Computed values

1. Tl<sub>3</sub>GeF<sub>7</sub> (P4/mbm), -0.8% equibiaxial strain in (001): r²SCAN harmonic average of the effective mass of holes over crystal directions 1.141 m_e, strain energy 0.574 meV per atom, average in-plane stress (tensile positive) -0.352 GPa
2. MgZn3S4 (Pmm2), +3% biaxial strain in the (001) plane, other dimensions held: GGA-PBE harmonic average of the effective mass of holes over crystal directions 0.472 m_e, strain energy 15.04 meV per atom, average in-plane stress (tensile positive) 3.767 GPa
3. lead dichloride (PbCl<sub>2</sub>) (P4<sub>2</sub>/mnm): WC harmonic average of the effective mass of holes over crystal directions 1.129 m_e
4. ScGaAlN<sub>3</sub> (I4mm), -2% equibiaxial strain in (001): GGA-PBEsol harmonic average of the effective mass of holes over crystal directions 0.277 m_e, strain energy 9.758 meV per atom, average in-plane stress (tensile positive) -8.159 GPa
5. AgCuCl<sub>2</sub> (P3m1), +2.4% equibiaxial strain in (0001): LDA harmonic average of the effective mass of holes over crystal directions 0.616 m_e, strain energy 2.254 meV per atom, average in-plane stress (tensile positive) 0.841 GPa
6. fluorite cadmium(II) fluoride, -4.5% uniaxial deformation along [110], cell otherwise fixed: GGA-PBEsol (remark: doubtful) harmonic average of the effective mass of holes over crystal directions 2.758 m_e, strain energy 14.95 meV per atom
7. Mg<sub>2</sub>ZnO<sub>3</sub> (P-3m1): r²SCAN+D4 harmonic average of the effective mass of holes over crystal directions 1.108 m_e
8. Cd<sub>5</sub>HgS<sub>6</sub> (P3m1), sheared by +1.12% between the [0001] and [11-20] axes: r²SCAN harmonic average of the effective mass of holes over crystal directions 0.373 m_e, strain energy 0.142 meV per atom, tangential stress 0.159 GPa